DFT results

crystal; system; functional; remark; result
a-InGaZnO4 at a low density of 4.75 g/cm³; O atom (bonded to 1 In and 2 Ga at 1.85 to 2.16 Å), quenched, defect-free, sample ID 3; r2SCAN with semicore states; "such values missed their lab check; a learned potential made the glass"; ¹⁷O quadrupolar coupling constant C_Q 4.96 MHz
amorphous In-Zn oxide (In:Zn = 1:3); "O atom (bonded to 3 In and 1 Zn; 3.09 Å from the defect) at an O vacancy holding one H (charge -1; as H on metal; the missing O was bonded to 1 In and 3 Zn; nearest metals Zn at 2.0 Å, Zn at 2.1 Å, Zn at 2.4 Å, In at 2.5 Å and Zn at 3.1 Å)"; LAK on r2SCAN geometries; "such values missed their lab check; a learned potential made the glass; it may ionize in a larger cell; metals trap two of the electrons, and in HSE06 such forms are almost never as stable as charge +1; includes a lasting rearrangement of the glass"; ¹⁷O quadrupolar coupling constant C_Q 1.18 MHz
a-In–Ga–Zn–O with cation ratio In:Ga:Zn = 2:2:1; "O atom (bonded to 3 In; 2.62 Å from the defect) at interstitial H (charge -1; as H on metal; nearest metals In at 1.9 Å, In at 1.9 Å, Zn at 3.0 Å, Ga at 3.3 Å and In at 3.4 Å)"; LAK on r2SCAN geometries; "such values missed their lab check; a learned potential made the glass; usually not the lowest form at this charge"; ¹⁷O quadrupolar coupling constant C_Q 4.45 MHz
a-In–Ga–Zn–O with cation ratio In:Ga:Zn = 1:1:4; "O atom (bonded to 2 Ga and 2 Zn; to 2 Ga and 1 Zn without the defect; 2.80 Å from the defect) at an O vacancy holding one H (charge -1; as H on metal; the missing O was bonded to 1 In, 1 Ga and 2 Zn; nearest metals Zn at 1.6 Å, In at 1.6 Å, Zn at 2.1 Å, Zn at 2.4 Å and Ga at 2.9 Å)"; r2SCAN; "such values missed their lab check; a learned potential made the glass; it may ionize in a larger cell; metals trap two of the electrons, and in HSE06 such forms are almost never as stable as charge +1"; "¹⁷O quadrupolar coupling constant C_Q 3.31 MHz; EFG asymmetry parameter η 0.18"
amorphous In-Ga oxide (In:Ga = 1:1); "O atom (bonded to 2 In and 1 Ga; 3.16 Å from the defect) at an O vacancy holding one H (charge +1; as H on metal; the missing O was bonded to 3 In; nearest metals In at 2.0 Å, In at 2.2 Å, In at 2.5 Å, Ga at 3.4 Å and In at 3.4 Å)"; r2SCAN; "such values missed their lab check; a learned potential made the glass; the sign means little, as η is near 1"; "¹⁷O quadrupolar coupling constant C_Q -4.98 MHz; EFG asymmetry parameter η 0.98"
glassy In2O3; "O atom (bonded to 4 In; 2.96 Å from the defect) at interstitial H (charge -1; as a hydroxyl; nearest metals In at 2.7 Å, In at 2.7 Å, In at 2.8 Å, In at 3.0 Å and In at 3.1 Å)"; HSE06 on r2SCAN geometries; "such values missed their lab check; a learned potential made the glass; it may ionize in a larger cell; metals trap two of the electrons, and in HSE06 such forms are almost never as stable as charge +1"; ¹⁷O quadrupolar coupling constant C_Q 1.73 MHz
amorphous InGaO_x (In/Ga = 1/5); "O atom (bonded to 1 In and 3 Ga; 3.26 Å from the defect) at an O vacancy (charge +2; the missing O was bonded to 3 Ga; nearest metals Ga at 2.0 Å, Ga at 2.2 Å, Ga at 2.3 Å, Ga at 3.2 Å and Ga at 3.9 Å)"; LAK on r2SCAN geometries; "such values missed their lab check; a learned potential made the glass"; ¹⁷O quadrupolar coupling constant C_Q -1.44 MHz
a-In–Ga–Zn–O with cation ratio In:Ga:Zn = 1:3:2; O atom (bonded to 1 In, 1 Ga and 1 Zn at 1.82 to 2.09 Å), quenched, defect-free, sample ID 2; HSE06 on r2SCAN geometries; "such values missed their lab check; a learned potential made the glass"; ¹⁷O quadrupolar coupling constant C_Q 5.53 MHz
amorphous In-Ga-Zn oxide (In:Ga:Zn = 2:1:1); O atom (bonded to 2 In, 1 Ga and 1 Zn at 1.93 to 2.16 Å) (the lower in coupling of 2 such), defect-free, quenched sample 2; r2SCAN with semicore states; "such values missed their lab check; a learned potential made the glass"; ¹⁷O quadrupolar coupling constant C_Q -2.35 MHz
amorphous InGaO_x (In/Ga = 3/1); "O atom (bonded to 2 In and 1 Ga; 3.16 Å from the defect) at an O vacancy holding two H (charge +2; as one H on metal and a hydroxyl; the missing O was bonded to 3 In; nearest metals In at 1.8 Å, In at 2.2 Å, In at 2.3 Å, In at 3.7 Å and In at 3.7 Å)"; r2SCAN; "such values missed their lab check; a learned potential made the glass"; "¹⁷O quadrupolar coupling constant C_Q 4.92 MHz; EFG asymmetry parameter η 0.26"
a-In–Ga–Zn–O with cation ratio In:Ga:Zn = 1:1:2; "O atom (of a hydroxyl; neighbours Zn at 1.89 Å (which has 4 O), Zn at 1.94 Å (4 O), In at 2.29 Å (6 O); H at 1.002 Å; 1.0 Å from the defect) at interstitial H (charge -1; as a hydroxyl; nearest metals Zn at 2.6 Å, Zn at 2.6 Å, Ga at 2.6 Å, Ga at 2.6 Å and In at 2.9 Å)"; LAK on r2SCAN geometries; "such values missed their lab check; a learned potential made the glass; metals trap two of the electrons, and in HSE06 such forms are almost never as stable as charge +1; includes a lasting rearrangement of the glass"; "¹⁷O quadrupolar coupling constant C_Q -4.60 MHz; EFG asymmetry parameter η 0.40"
glassy Ga2O3; "O atom (bonded to 3 Ga; 3.22 Å from the defect) at an O vacancy holding one H (charge -1; as H on metal; the missing O was bonded to 3 Ga; nearest metals Ga at 1.3 Å, Ga at 1.8 Å, Ga at 2.5 Å, Ga at 3.0 Å and Ga at 3.1 Å)"; r2SCAN; "such values missed their lab check; a learned potential made the glass; metals trap two of the electrons, and in HSE06 such forms are almost never as stable as charge +1"; "¹⁷O quadrupolar coupling constant C_Q 5.50 MHz; EFG asymmetry parameter η 0.70"
amorphous In-Ga-Zn oxide (In:Ga:Zn = 3:1:2); "O atom (bonded to 2 In and 1 Ga; 2.60 Å from the defect) at an O vacancy holding one H (charge -1; as H on metal; the missing O was bonded to 3 In and 1 Zn; nearest metals In at 1.7 Å, In at 2.1 Å, In at 2.5 Å, In at 2.7 Å and Zn at 3.7 Å)"; r2SCAN; "such values missed their lab check; a learned potential made the glass; it may ionize in a larger cell; metals trap two of the electrons, and in HSE06 such forms are almost never as stable as charge +1"; "¹⁷O quadrupolar coupling constant C_Q 5.09 MHz; EFG asymmetry parameter η 0.24"
amorphous In-Ga-Zn oxide (In:Ga:Zn = 4:1:1); "O atom (bonded to 3 In; 3.14 Å from the defect) at interstitial H (charge -1; as a hydroxyl; nearest metals Ga at 2.5 Å, Zn at 2.7 Å, In at 2.7 Å, Zn at 3.1 Å and In at 3.2 Å)"; HSE06 on r2SCAN geometries; "such values missed their lab check; a learned potential made the glass; it may ionize in a larger cell; metals trap two of the electrons, and in HSE06 such forms are almost never as stable as charge +1"; ¹⁷O quadrupolar coupling constant C_Q 6.53 MHz
a-In–Ga–Zn–O with cation ratio In:Ga:Zn = 1:3:6; "O atom (bonded to 1 In, 1 Ga and 2 Zn; 3.22 Å from the defect) at an O vacancy holding two H (charge +2; as one H on metal and a hydroxyl; the missing O was bonded to 1 Ga and 3 Zn; nearest metals Ga at 1.8 Å, Zn at 2.1 Å, Zn at 2.3 Å, Zn at 2.8 Å and Zn at 3.3 Å)"; LAK on r2SCAN geometries; "such values missed their lab check; a learned potential made the glass; the structure isn't a minimum in HSE06"; ¹⁷O quadrupolar coupling constant C_Q -2.73 MHz
amorphous In-Ga-Zn oxide (In:Ga:Zn = 5:1:3); O atom (bonded to 3 In at 2.06 to 2.17 Å), defect-free, quenched sample 1; HSE06 on r2SCAN geometries; "such values missed their lab check; a learned potential made the glass; the sign means little, as η is near 1"; ¹⁷O quadrupolar coupling constant C_Q 3.68 MHz
amorphous InZnO_x (In/Zn = 1/1); O atom (bonded to 3 In and 1 Zn at 2.00 to 2.39 Å), quenched, defect-free, sample ID 1; HSE06 on r2SCAN geometries; "such values missed their lab check; a learned potential made the glass"; ¹⁷O quadrupolar coupling constant C_Q 2.49 MHz
amorphous In-Ga-Zn oxide (In:Ga:Zn = 10:1:1); "O atom (bonded to 3 In; 2.90 Å from the defect) at interstitial H (charge -1; as a hydroxyl; nearest metals In at 2.4 Å, In at 2.5 Å, In at 2.6 Å, In at 2.7 Å and In at 2.9 Å)"; r2SCAN; "such values missed their lab check; a learned potential made the glass; the structure isn't a minimum in HSE06; it may ionize in a larger cell; metals trap two of the electrons, and in HSE06 such forms are almost never as stable as charge +1; includes a lasting rearrangement of the glass"; "¹⁷O quadrupolar coupling constant C_Q 5.51 MHz; EFG asymmetry parameter η 0.53"
amorphous Ga-Zn oxide (Ga:Zn = 1:2); O atom (bonded to 2 Ga and 2 Zn at 1.88 to 2.09 Å), defect-free, quenched sample 2; r2SCAN with semicore states; "such values missed their lab check; a learned potential made the glass"; ¹⁷O quadrupolar coupling constant C_Q -1.80 MHz
a-In–Ga–Zn–O with cation ratio In:Ga:Zn = 1:4:1; "O atom (bonded to 3 Ga; to 3 Ga and 1 Zn without the defect; 3.07 Å from the defect) at an O vacancy (charge +2; the missing O was bonded to 1 In and 2 Ga; nearest metals Ga at 2.4 Å, In at 2.5 Å, Ga at 2.9 Å, Ga at 2.9 Å and Ga at 3.3 Å)"; r2SCAN; "such values missed their lab check; a learned potential made the glass"; "¹⁷O quadrupolar coupling constant C_Q 4.74 MHz; EFG asymmetry parameter η 0.69"
a-In–Ga–Zn–O with cation ratio In:Ga:Zn = 2:3:1; O atom (bonded to 1 In and 2 Ga at 1.84 to 2.27 Å), quenched, defect-free, sample ID 1; r2SCAN with semicore states; "such values missed their lab check; a learned potential made the glass"; ¹⁷O quadrupolar coupling constant C_Q 4.31 MHz
a-In–Ga–Zn–O with cation ratio In:Ga:Zn = 4:2:3; "O atom (bonded to 3 In; 3.12 Å from the defect) at an O vacancy holding one H (charge +1; as H on metal; the missing O was bonded to 3 In; nearest metals In at 2.0 Å, In at 2.5 Å, Zn at 2.8 Å, In at 2.9 Å and In at 3.3 Å)"; LAK on r2SCAN geometries; "such values missed their lab check; a learned potential made the glass; the sign means little, as η is near 1"; ¹⁷O quadrupolar coupling constant C_Q 3.02 MHz
a-In–Ga–Zn–O with cation ratio In:Ga:Zn = 5:1:6; O atom (bonded to 1 In and 3 Zn at 1.88 to 2.19 Å), quenched, defect-free, sample ID 4; HSE06 on r2SCAN geometries; "such values missed their lab check; a learned potential made the glass"; ¹⁷O quadrupolar coupling constant C_Q -2.90 MHz
amorphous InGaO_x (In/Ga = 2/1); O atom (bonded to 3 In and 1 Ga at 1.97 to 2.25 Å), quenched, defect-free, sample ID 2; r2SCAN; "such values missed their lab check; a learned potential made the glass"; "¹⁷O quadrupolar coupling constant C_Q 2.28 MHz; EFG asymmetry parameter η 0.58"